## adsorbed cyclic CCCCCHCH on the Ti5Si3(0001) surface exposing both Si and Ti
rev-vdW-DF2 results
remark: the program warned about an electronic state
shortest C-Ti distance (adsorbate C, surface Ti): 2.01 Å
shortest C-Si distance (adsorbate C, surface Si): 1.92 Å
longest C-C bond length in the adsorbate: 1.45 Å
C-H bond length of the adsorbed species: 1.09 Å

## Zr(NEtMe)4 adsorbed on bare C54-TiSi2(001), coverage 0.64 × 10¹⁴ cm⁻², molecular state
r2SCAN+rVV10 results
remark: the thin slab distorts; the surface is metastable, as it has a lower form
shortest adsorbate–surface C–Ti distance: 2.73 Å
maximum change in Zr–N bond length upon adsorption: 0.367 Å
maximum change in C–N bond length upon adsorption: 0.039 Å
maximum change in C–H bond length upon adsorption: -0.017 Å

## C2H6 + bare TiN(111) (Ti-terminated) system, coverage 1.08 × 10¹⁴ cm⁻², molecular state
rev-vdW-DF2 results
remark: at best metastable, as a reacted form is lower in r2SCAN+rVV10
shortest adsorbate–surface C–Ti distance: 2.75 Å